Computed values

rev-vdW-DF2//r2SCAN+rVV10 gives acetylacetone (enol) adsorbed on hydroxylated monoclinic ZrO2(-111), with 2.3 terminal OH, 2.3 bridging OH and 2.3 H2O per nm² (coverage 0.75 per nm², reacted: split into C5H7O2 (on Zr) and H (on O), 1 O-H bond opened) (remark: not checked against measurements; other products may be lower) a reactive adsorption energy from the gas (negative if exothermic) of -1.17 eV.